First-principles data

gaseous NF2Br, name: bromodifluoroamine by ωB97X-D3(BJ) => nitrogen–fluorine distance (centre to ligand) 1.376 Å, d(N–Br) 1.913 Å, ∠Br–N–F 105 degrees, F-N-F bond angle 102 degrees
gaseous NFBr2, name: dibromofluoroamine by ωB97X-D3(BJ) => d(N–F) 1.394 Å, nitrogen–bromine distance (centre to ligand) 1.895 Å, Br-N-Br bond angle 109 degrees, ∠Br–N–F 105 degrees